Computed values

B3LYP run on C₂CdO₆Zn in No. 148, neutral O vacancy (V_O), 40-atom host supercell finished: theoretical width of the largest electronic gap close to EF = 4.764 eV, theoretical ε(lowest unoccupied) − ε(highest occupied) = 4.764 eV
HSEsol run on AgO₄Re in No. 88 finished: theoretical energy band gap = 3.91 eV
DFT-PBE run on Ga₄In₂PSb₅ in No. 6, neutral Ga vacancy (V_Ga) (site 4 of 4), 24-atom host supercell finished: density of states within about 0.4 eV of the Fermi energy = 0.334 states/eV per atom
DFT-PBE run on NRuTa in No. 129 (remark: without LO-TO splitting) finished: top zone-centre optical mode = 551 cm-1